* SrCsCl3 (space group P4/mbm): PBEsol volume 34 Å³ per atom